Simulation summary

Task: estimate the PBEsol on HSE06 geometries result for Ti on the Hf site in monoclinic HfO2 (charge +1, spin 1/2, about C1 symmetry, nucleus: O with 3 Hf at 2.03 to 2.15 Å, 2.73 Å from the atom with the most spin).
Answer: isotropic ¹⁷O hyperfine constant A_iso -5.36 MHz, uniaxial hyperfine constant b of the oxygen-17 nucleus (A∥ = a + 2b) -9.99 MHz, eQV_zz/h at the ¹⁷O nucleus 0.95 MHz and site spin magnetisation (Voronoi-cell integration) 0.063 electrons

Q: What does CCSD(T)//ωB97X-D3(BJ) give for the gas-phase dissociative electron attachment e⁻ + Nb(SH) → Nb + SH⁻ (remark: not checked against measurements)?
A: The 0 K thermochemical limit for the reaction is 1.32 eV.

Task: estimate the ωB97M-V//ωB97X-D3(BJ) result for the gas-phase dissociative electron attachment e⁻ + GeHFCl → GeHCl + F⁻ (remark: not checked against measurements).
Answer: 0 K thermochemical limit for the reaction 0.42 eV

Task: estimate the B2GP-PLYP-D3(BJ)//ωB97X-D3(BJ) result for the gas-phase dissociative electron attachment e⁻ + InMe2(OH2) → InMe(OH2)⁻ (as loosely held pieces) + CH3 (remark: not checked against measurements).
Answer: 0 K thermochemical limit for the reaction 0.86 eV

Q: What does PBE0-D3(BJ)//ωB97X-D3(BJ) give for the gas-phase dissociative electron attachment e⁻ + CuH(hfac) → Cu(hfac)⁻ + H (hfac: hexafluoroacetylacetonato) (remark: not checked against measurements; the double hybrid and the other functionals disagree)?
A: The 0 K thermochemical limit for the reaction is 0.23 eV.

Task: estimate the r²SCAN+rVV10 result for SiMe3F adsorbed on a free monolayer of MoS2 (molecular adsorption, coverage 0.72 nm⁻²).
Answer: shortest non-bonded adsorbate F to surface S distance 3.26 angstrom

Task: estimate the transition-state theory on HSE06-D3(BJ)//r²SCAN+rVV10 result for the reaction O-H* + Hf(NMe2)4 → O-Hf(NMe2)3* + HNMe2 (Hf(NMe2)4 = tetrakis(dimethylamido)hafnium) at a full inhibitor layer of butanethiol (bound by BuSH + OH* → C4H9S* + H2O; 4.1 per nm²), less one molecule per cell, on OH-terminated a-MoO3 (4.1 OH/nm²) as a model for molybdenum native oxide (in-plane cell area 1.46 nm², pressure of the gas 10 Pa) (remark: not checked against measurements; an upper limit; one patch of a glass that a learned potential made; with estimated vibrations).
Answer: log10 of net reaction events per site per second at 150 °C, disregarding competing reactions 4.1, log10 of net reaction events per site per second at 250 °C, disregarding competing reactions 4.1 and log10 of net reaction events per site per second at 350 °C, disregarding competing reactions 4.0

Q: What does ωB97M-V//ωB97X-D3(BJ) give for gaseous BCl2(OMe) (name: dichloro(methoxy)borane) (remark: not checked against measurements; the ion is at best metastable)?
A: The adiabatic electron affinity is -0.40 eV and the VDE of the anion is 1.44 eV.

Task: estimate the B2GP-PLYP-D3(BJ)//ωB97X-D3(BJ) result for the gas-phase dissociative ionization e⁻ + AuCl(PMe3) → AuCl + PMe3⁺ + 2 e⁻ (remark: not checked against measurements).
Answer: 0 K thermochemical limit for the reaction 10.98 eV

Task: estimate the one-shot HSE06 on r²SCAN+rVV10 orbitals and geometries result for an isolated GaN(10-10) slab of 6 cation planes built from the P6_3mc wurtzite phase (2×1 supercell, 1 H2O adsorbed on each surface per 33 Å² cell) (remark: not checked against measurements; sensitive to the arrangement of H; the k-mesh can miss a band edge).
Answer: electron affinity (EA) based on the bulk conduction band edge, averaged over the top and bottom surfaces 1.91 eV

Q: What does ωB97M-V//r²SCAN+rVV10 give for the reaction Al* + 3 F* + H(Me2amd)(g) → Al vacancy + AlF2(Me2amd)(g) + HF(g) (Me2amd = N,N'-dimethylacetamidinate) at a top Al atom (originally bonded to 4 F and 2 O) on glassy AlOF (restructured surface, 1.39 nm² supercell) (remark: r2SCAN+rVV10 missed its lab check on which materials etch; one site of one small amorphous model)?
A: The overall ΔE per removed atom is 5.00 eV.

Q: What does r²SCAN+rVV10 with HSE06 band edges give for Re on the Sn site in tetragonal SnO (remark: an unsure finite-size correction; spin-orbit coupling matters here, and is left out; less sure for a partly filled d or f shell; a charge may not be stable; this method missed its lab check)?
A: The (+1/0) defect level above the top of the valence band is 0.03 eV and the (+1/0) defect level below the bottom of the conduction band is 0.25 eV.